Compound & Case & Theory & Remark & Activation barrier from the adsorbed state [eV] & Transition-state energy relative to the separated reactants [eV] \\
\hline
amorphous HfO2 with 6.7 OH per 100 Å² of surface & reaction SiMe3(NHSiMe3) → SiMe3* + NHSiMe3* (with one of the surface's OH pulled off it and onto the Si, so that the unit has no bond to the surface; SiMe3(NHSiMe3) = hexamethyldisilazane), surface cell area 1.19 nm² & rev-vdW-DF2//r²SCAN+rVV10 & r2SCAN+rVV10 missed its lab check on barriers; one patch of a glass that a learned potential made & 1.34 & 0.41 \\
bare TiN(100) slab & reaction Y(MeCp)3 → C18H20Y* + H* (by C-H scission, with the H going to the surface's N; Y(MeCp)3 = tris(methylcyclopentadienyl)yttrium), surface cell area 1.16 nm² & RPBE//r²SCAN+rVV10 & r2SCAN+rVV10 missed its lab check on barriers & 1.36 & 1.89 \\